Simulation summary

a mean-field microkinetic model on optB88-vdW//rev-vdW-DF2 (worse than guessing on published processes) predicts that thermal ALD of Ru on Ru(10-15) from Ru(PhEt)(chd), then H2 (doses: 10 Pa for 2 s then 100 Pa for 10 s, with 5 s purges, PhEt: ethylbenzene, chd: 1,3-cyclohexadiene) (remark: this model missed its lab check; every site acts as a step edge in the model; the precursor already loosens a ligand as it lands; the model has no sink for the precursor's carbon, so any that stays limits growth; unlimited, CVD-like growth from an endless supply of gas, with solid C favoured) has a net Ru GPC at 400 °C of 4400 atoms/nm².